DFT results

At the PBEsol level, tetragonal TaFe2Al in P4/mmm shows a formation energy of -0.40 eV atom⁻¹.
According to BEEF-vdW, orthorhombic Fe5Al3 in Cmmm (remark: doubtful) has a formation energy of -0.23 eV atom⁻¹.
At the PBEsol level, monoclinic Rh2Au4In7Sn in Pm shows a formation energy of -0.22 eV atom⁻¹.
At the PBEsol level, rhombohedral CsBrI6 in R-3m shows a formation energy of -0.67 eV atom⁻¹.
At the PET-OMat-S (machine-learned potential) level, orthorhombic Y2Sn3 in Cmcm shows a formation energy of -0.51 eV atom⁻¹.
According to LDA, trigonal YZn2O6 in P-31m (remark: doubtful: it includes the strain energy of another functional's geometry) has a formation energy of -1.28 eV atom⁻¹.
According to PET-MAD-S 1.6 (machine-learned potential), MgBeSe2 in P3m1 has a formation energy of -1.10 eV atom⁻¹.
At the r2SCAN level, trigonal Li3AcSb2 in P-3m1 shows a formation energy of -1.04 eV atom⁻¹.